{"formula": "GeSiSn", "sg": "P-3m1, No. 164", "xc": "r2SCAN", "lattice constant a [Å]": 4.162, "lattice constant c [Å]": 10.25, "density [g/cm³]": 4.738, "mean distance to the nearest neighbour [Å]": 2.464, "shortest distance from Ge to its first shell of neighbours [Å]": 2.400, "longest distance from Ge to its first shell of neighbours [Å]": 2.592}
{"formula": "MgCd3Hg2S6", "sg": "P3m1", "case": "-0.8% uniaxial strain along [11-20]", "xc": "PBEsol", "energy relative to the unstrained cell [meV/atom]": 0.237, "uniaxial stress, positive in tension [GPa]": -0.385}
{"formula": "CoNi5", "sg": "P-62m, No. 189", "xc": "PBEsol", "transverse speed of sound in a polycrystal [km/s]": 3.193, "elastic Debye temperature [K]": 487.4}
{"formula": "InAl4SbAs4", "sg": "R3m", "xc": "rVV10", "calculated band gap [eV]": 0.5}
{"formula": "O3ScY", "sg": "R3c, No. 161", "xc": "PET-OMAD-S (machine-learned potential)", "bulk modulus [GPa]": 150}
{"formula": "BaCaGe2Zn2", "sg": "Imm2, No. 44", "xc": "HSE06", "formation energy [eV/atom]": -0.5}
{"formula": "C4CsKNa2", "sg": "Pmm2, No. 25", "xc": "rMS-RPBEl", "volume [Å³/atom]": 24}
{"formula": "CsAuMgTe2", "sg": "Cmme", "case": "+3% biaxial strain in the (010) plane", "xc": "HSE06", "lattice constant a [Å]": 7.205, "lattice constant b [Å]": 15.10, "lattice constant c [Å]": 7.047, "density [g/cm³]": 5.278, "mean distance to the nearest neighbour [Å]": 2.939, "shortest distance from Te to its first shell of neighbours [Å]": 2.599}
{"formula": "Tl2ZrF6", "sg": "P-3m1", "case": "+1% biaxial strain in the (0001) plane", "xc": "vdW-DF2", "volume [Å³/atom]": 18}
{"formula": "B6PSb5", "sg": "P31m, No. 157", "case": "shear strain of +3% between the [11-20] and [0001] directions", "xc": "r2SCAN", "lowest optical phonon at the zone centre (negative if imaginary) [cm⁻¹]": 103.4}
{"formula": "O5Sc2Si", "sg": "Cmc2_1, No. 36", "xc": "r2SCAN", "formation energy [eV/atom]": -3.5}
{"formula": "InGa2BSb3P", "sg": "Cm", "case": "+2% biaxial strain in the (010) plane", "xc": "SOGGA", "lowest optical phonon at the zone centre (negative if imaginary) [cm⁻¹]": 33.71}